Calculated properties

KCaCO3F (P-6m2), (11-20) face, 10.3-Å-thick slab
functional: PET-OMAD-S+D3(BJ) (machine-learned potential)
γ_surf: 0.67 J m⁻²

GaAlNP (R3m), (11-20) face, 3.5-Å-thick slab
functional: GGA-PBE
γ_surf: 0.38 J m⁻²

CdZn2S2Se (Imm2), (100) face, 3.9-Å-thick slab
functional: PET-OMAD-S (machine-learned potential)
γ_surf: 0.35 J m⁻²

AgTlSe2 (R3m), (11-20) face, 8.7-Å-thick slab
functional: GGA-PBEsol
γ_surf: 0.24 J m⁻²